Computed values

Formula & Space group & Case & Method & Remark & Result \\
\hline
trimethylsilylated amorphous SiO2 (2.1 OSiMe3 nm⁻², 2.1 OH nm⁻²) & - & band of the antisymmetric deformation of CH3 bonded to Si (18 modes per cell), A_cell = 1.5 nm² & DFT (PBEsol) & such values missed their lab check in r2SCAN+rVV10; one small patch, and a learned potential made the glass & harmonic wavenumber (intensity-weighted mean) 1384 cm-1 \\
Al(CH3)3 adsorbed on the Mo(111) surface & - & - & rev-vdW-DF2 & some starts fell apart, so it may be short-lived & shortest bond from adsorbate Al to surface Mo 2.69 Å; shortest bond from adsorbate C to surface Mo 2.28 Å; longest Al-C bond length within the adsorbate 2.21 Å \\
Ru(0001) with a quarter monolayer of atomic oxygen adsorbed at hcp hollows in a (2×2) arrangement & - & I atom (bonded to 3 Ru of the surface; one of 3 alike) of reacted TiI4 (split into ITi (on O and Ru) and 3 × I (on Ru)), adsorption density 0.99 nm⁻² & r2SCAN on r2SCAN+rVV10 geometries & other products may be lower & Bader charge of I (ground state) -0.06 e; Bader charge of I (with the core hole, counting its charge) 0.15 e; adsorbate's gain of Bader electrons with the core hole (which overstates the charge transfer) 0.84; range of the initial-state I 3d5/2 shifts over the like atoms (highest less lowest) 0.46 eV \\
clean Ge(001)-2×1, with its top layer of Si & - & reaction Ge2H6(g) → GeH3* + GeH3* (dissociative adsorption; the two halves go to facing atoms of two dimer rows) at whichever two nearby dimer atoms give the lowest path (bare Si and bare Si), 2.56 nm² cell & r2SCAN+rVV10 & a state with two lone dangling bonds may have a lower, spin-polarized form & length of the new Ge-Si bond in the product (shorter of two) 2.38 Å; length of the new Ge-Si bond in the product (longer of two) 2.38 Å \\
am-InGaZnO4 & - & In atom (neighbours O at 2.03, 2.04, 2.05 and 2.09 Å; nearest metal Ga at 3.24 Å; 5.73 Å from the defect) at an O vacancy (charge +1; the missing O was bonded to 2 In, 1 Ga and 1 Zn; nearest metals In at 2.0 Å, Zn at 2.2 Å, Ga at 2.3 Å, In at 2.8 Å and Zn at 3.2 Å) & LAK on r2SCAN geometries & a learned potential made the glass; it may ionize in a larger cell; this form is never the stable one in HSE06 & net s spin on the atom (in its PAW sphere) 0.002 electrons; net p spin on the atom (in its PAW sphere) 0.000 electrons; net d spin on the atom (in its PAW sphere) 0.000 electrons \\
Ir(111), with a quarter layer of O in fcc hollows (2×2) & - & surface Ir atom (bonded to 9 Ir, and to C of the adsorbate; 1.2 Å below the adsorbate-free surface's top heavy atom) beside intact adsorbed aniline, coverage 0.98 per nm² & r2SCAN+rVV10 & a bond of the surface opens & shortest bond length Ir-Ir 2.68 Å; longest bond length Ir-Ir 2.78 Å; bond length Ir-C (to the adsorbate) 2.13 Å \\
Cu & Fm-3m, no. 225 & atomic hydrogen adsorbed on the (111) surface, H in an hcp hollow at the {100}-microfaceted (A) step of unreconstructed (557), coordinated to 2 terrace Cu and 1 Cu at the base of the step, terrace width 12.4 Å, H spacing 7.6 Å along the step & DFT (PBEsol) & converged only to about 0.04 eV & change in the work function from the clean surface's 0.03 eV \\
WSi2 & I4/mmm, no. 139 & Ti at the W position & PBEsol + defect scattering theory & not checked against measurements; only the initial slope, as a whole at.% may add far less; may not be converged with the cell's size & residual resistivity in the dilute limit (averaged over directions) 47.5 μΩ cm per at.% \\
Si(100)-(2×1), with one OH and one H on each dimer, and every OH on the same side of the row & - & reaction O-H* + HfCl4 → O-HfCl3* + HCl (first ligand exchange), 1.18 nm² cell & RPBE//r2SCAN+rVV10 & r2SCAN+rVV10 missed its lab check on barriers & activation barrier (from the adsorbed state) 0.58 eV; transition-state energy (relative to the separated reactants) 0.86 eV; reverse barrier (from the adsorbed products) 0.36 eV; overall barrier (largest rise from any state to a later one, desorption included) 0.86 eV \\
free-standing HfO2 slab (parent phase: polar orthorhombic Pca21, orientation: (111), cation layers: 5) & - & polar c axis, 1×2 supercell, 3 F⁻ adsorbed on the positive surface and as many O replaced by F on the negative surface per 90 Å² cell & LDA on r2SCAN+rVV10 geometries & not checked against measurements; includes the effect of the field from its faces' net charge & excess energy per surface area (mean of both faces, relative to the crystal and free HF and H2O at 0 K) 0.834 J/m²; energy relative to the bulk monoclinic (P21/c) phase and free HF and H2O at 0 K 282.4 meV per cation; energy change from the bare film (per pair of charges put on the faces, taking up HF and giving off H2O, negative if favorable) -3.120 eV \\
tetragonal (P42/nmc) phase of Hf0.5Zr0.5O2 doped with Ga on 6.25% of cation sites, with 1.56% of the O sites vacant for charge compensation & - & fully relaxed Hf15Zr15Ga2O63 supercell, one special quasi-random structure & r2SCAN+rVV10 & not checked against measurements & shortest edge of the pseudocubic cell 5.054 Å; middle edge of the pseudocubic cell 5.055 Å; longest edge of the pseudocubic cell 5.179 Å \\
a-Si3N4 with an areal density of 4.3 per nm² for NH2 and 4.3 per nm² for NH & - & isopropoxodimethylaluminium adsorbed, slab cell with a surface area of 1.16 nm² & optB88-vdW//r2SCAN+rVV10 & not checked against measurements; one patch of a glass that a learned potential made; the slab has a lower form & molecular adsorption energy (negative if bound) -1.99 eV \\
SrTiO3 perovskite with 2 Nb on Ti sites and 1 strontium vacancy per 4 f.u. & - & most stable configuration found, fully relaxed, C2 symmetry, pseudocubic a ≤ b ≤ c & DFT (PBEsol) & the same calculation in PBEsol on the r2SCAN+rVV10 structure missed its lab check & optical permittivity along a 6.04; optical permittivity along b 5.97; optical permittivity along c 5.76 \\